Simulation summary

FrI2K2ORb [I4mm]
functional: DFT (PBEsol)
bulk modulus K: 13 GPa